| crystal | space group | case | theory | remark | result |
|---|---|---|---|---|---|
| zinc-blende GaAs | F-43m | N on As's site next to interstitial H, net spin 0 μB at charge +1 and 1 μB at charge 0 | DD-r2SCAN | - | ΔQ (+1/0) 3.98 amu^½ Å; maximum atomic displacement between charge states +1 and 0 0.44 Å |
| OH-functionalized Si(100)-(2×1) with one OH/H pair on each dimer, identically oriented throughout the row | - | reaction O-H* + O-SiH(NMe2)2* → (O)2SiH(NMe2)* + HNMe2 (later ligand exchange; following O-H* + SiH(NMe2)3 → O-SiH(NMe2)2* + HNMe2; the grafted Si is bonded to one O of the surface), 1.18 nm² supercell | r2SCAN+rVV10 | its k-points omit Γ, so the gap may be too wide; may be largely strain | highest occupied level of the slab relative to the vacuum level after the reaction and removal of any gaseous product -4.83 eV; vacuum-referenced LUMO level of the slab after the step and desorption of any gaseous product -3.28 eV |
| single Ni-for-Ti substitution 2.8 Å deep in the Si/Ti-terminated C54-TiSi2(131) slab | - | indices refer to a cell with a < b < c | BEEF-vdW on rescaled rev-vdW-DF2 geometries | the same calculation in rev-vdW-DF2 missed its lab check on pure metals | substitution energy relative to bulk Ti and ferromagnetic bulk Ni 1.88 eV; segregation energy E_seg with respect to the same type of site at a depth of 4.6 Å (negative if this site is favoured) 0.20 eV |
| calcium-doped ZnO, hexagonal BN-like polymorph with planarity enforced, 25% cation-site doping | - | film constrained in plane to the (0001) net of the wurtzite phase, equibiaxial strain +3%, alloy modeled by one Zn36Ca12O48 SQS | r2SCAN+rVV10 | not checked against measurements | a-axis length 3.472 Å; c-axis length 4.653 Å |
| Si2H6/fluorinated β-Ga2O3(010) (F_t 2.9 nm⁻², F_br 8.7 nm⁻²) | - | non-dissociative adsorption, θ = 0.73 nm⁻² | HSE06-D3//r2SCAN+rVV10 | not checked against measurements; the surface is metastable, as it has a lower form; at best metastable, as a reacted form is lower in r2SCAN+rVV10 | binding energy to the surface (negative if bound) -0.90 eV |
| hydroxylated hexagonal La2O3(0001) (10.0 OH/nm²) | - | C atom (in C6H17HfN2O; bonded to 3 H and N; one of 2 alike) of the adsorbed product of the step O-Hf(NEtMe)3* + H2O → O-Hf(NEtMe)2(OH)* + HNEtMe (earlier: Hf(NEtMe)4 binds at O-H and loses NEtMe as HNEtMe), surface coverage 0.83 nm⁻² | HSE06 ΔSCF on r2SCAN+rVV10 geometries | not checked against measurements; one of several forms of this termination; the surface is metastable, as it has a lower form; the product may have lower forms; a little less sure, as it converged slowly | core-level C 1s binding-energy shift relative to C bonded to 3 H and N in gaseous Hf(NEtMe)4, a mean over 4 such atoms -1.48 eV |
| WO2Cl2* + Si(CH3)3* → WO2Cl* + SiCl(CH3)3* on W(110) | - | - | optB88-vdW//rev-vdW-DF2 | this method puts whole depositions too far uphill; a pose with a barely broken bond is lower | energy change of the surface reaction, each species adsorbed on its own 0.68 eV |
| rock salt Al0.75Sc0.25N with P on 4.17% of the anion sites | - | zero stress, one Al36Sc12P2N46 special quasirandom structure (SQS) | GGA-PBEsol | the same calculation in r2SCAN+rVV10 missed its lab check | energy relative to the wurtzite-type (B4) structure 153.9 meV per formula unit |